formula & space group & case & functional & HSE06 conduction band offset relative to CdTe for the most stable surface [eV] & E_v(CdTe) − E_v (HSE06, lowest-energy facet) [eV] & HSE06 limiting barrier height for carriers from CdTe [eV] \\
\hline
MgO & Fm-3m & (100) surface, against: CdTe & band alignment (HSE06, as a correction to r²SCAN+rVV10) & 4.76 & 0.35 & 0.35 \\